Calculated properties

compound; space group; case; theory; result
Hf1 Ni5; F-43m; (100) slab; r2SCAN meta-GGA; E_vac − E_F 4.72 eV
I1 Lu1 S1; Pmmn; (001) slab; r2SCAN meta-GGA; ionization energy 6.72 eV
Ga5 Ru4 Ti1; P-3m1; -; r2SCAN meta-GGA; total magnetic moment per atom 0.00 Bohr magnetons per atom
HgBeF4; Pmn21; -; derived from HSE06, and from the study of self-trapping (r²SCAN, with the carrier's self-interaction removed), with any spin-orbit correction; calculated energy gap, corrected for any spin-orbit coupling, minus the depth of the self-trapped hole (STH) state measured from the VBM 1.43 eV
Ac1 Ba15 La1 O48 Sn15; R3; -; B3LYP; "theoretical density 6.95 g/cm3; energy relative to competing phases 32 meV per atom"
Hf1 O3 Tl2; Pnma; (101) slab; r2SCAN meta-GGA; ionization energy 4.74 eV
Cd1 Pb1 S2; R-3m; -; r²SCAN+rVV10; formation energy from the elements -0.69 eV per atom
Bi4 Cs1 Ti3; R-3m; -; r²SCAN+rVV10; average volume per atom 28.3 Å3/atom
Al1 C2 Nb3; P63/mmc; -; r2SCAN meta-GGA; "surface energy of the most stable facet and termination in the C-rich limit 2.15 J m-2; electron work function for the energetically most favorable surface orientation and termination in the carbon-rich limit 3.95 eV"
CuI; P-3m1; -; HSE06+D3; total magnetic moment per atom 0.00 Bohr magnetons per atom
Nb6 O1; C2/m; (20-1) slab; DFT (PBEsol); E_vac − E_F 3.88 eV
ScAlSe3; Pnma; -; r2SCAN meta-GGA; formation energy from the elements -1.51 eV per atom